Simulation summary

RPBE on rescaled PBEsol geometries run on Ir (Fm-3m), solute Mn on the (111) surface, unreconstructed, with the B step (close-packed, with a triangular microfacet), on the vicinal (332) surface with terraces 12.5 Å wide, one Mn per 8.1 Å of step, with Mn attached to the step as an adatom finished: magnetic moment of Mn = 3.8 μB
PBEsol on r²SCAN geometries run on titanium aluminum nitride Ti2AlN (P6_3/mmc, hexagonal), migration of the Mn interstitial finished: magnetic moment of Mn (in the lowest state) = 1.26 μB
r²SCAN run on Cu-Al compound CuAl2 (I4/mcm, tetragonal), Mn_Cu-F_i pair, θ phase, supercell of 96 sites, pair separation 4.59 Å, no common host neighbour, F coordinated by 2 Al (remark: the functionals find different magnetic states) finished: magnetic moment of Mn = 2.79 μB, magnetic moment of F = 0.00 μB
r²SCAN run on Mo (Im-3m, cubic), Mn_Mo-C_i pair, 1.85 Å pair in a 108-site cell, 4 host atoms common to both first shells, C–Mo coordination number 5 (remark: the functionals find different magnetic states; this functional magnetizes the host in some of these cells, perhaps spuriously) finished: magnetic moment of Mn = 2.82 μB, magnetic moment of C = 0.05 μB